DFT results

We ran HSE06 hybrid DFT on Mo on Se's site in free-standing monolayer 2H-WSe2 and found that its stable charge state at midgap Fermi level is 0.00 e, its largest stable q (signed) is 1 e and its lowest accessible stable charge state q is -1 e.
When free-standing 2H-phase MoS₂ monolayer with one S atom replaced by CN is calculated with rev-vdW-DF2, the stable charge state at midgap Fermi level is 0.00 e.